Hf2Zn [I4/mmm], (100) surface, 9.6 Å slab by DFT-PBEsol -> work function 3.67 eV
Co2Sb3 [R-3c], (11-20) surface, 9.6 Å slab by DFT-HSE06 -> work function 4.83 eV
TaNb4Ru5 [P4/m], (101) surface, 11.2 Å film by DFT-r2SCAN -> work function 3.84 eV
BaFeP [P4/nmm], (100) surface, 5.7 Å slab by r2SCAN+SOC -> work function 2.64 eV
SrPtIn [P-62m], (10-10) surface, 13.1 Å slab by DFT-r2SCAN -> work function 2.52 eV
V2Co2Zn [P4/mbm], (101) surface, 9.9 Å film by DFT-PBEsol -> work function 4.10 eV
Fe3Si4 [C2/m], (001) surface, 4.4 Å slab by DFT-PBEsol -> work function 4.48 eV
V4NiGa [Cmmm], (100) surface, 9.8 Å slab by DFT-HSE06 -> work function 4.47 eV
La3GeS2 [Immm], (001) surface, 12.5 Å film by DFT-r2SCAN -> work function 2.05 eV
NbRuGe [P-6m2], (11-20) surface, 10.6 Å slab by HSE12 -> work function 4.46 eV
RhPt [I41/amd], (110) surface, 9.5 Å slab by HSE12s -> work function 5.12 eV
La3Au2Ag3 [P-62m], (10-10) surface, 6.4 Å film by DFT-PBEsol -> work function 3.15 eV